{"compound": "RbCdYBr₆", "space_group": "P312, No. 149", "method": "r²SCAN", "remark": "doubtful: two programs disagree under PBEsol", "hole mass (harmonic mean over directions) [m_e]": 3.167}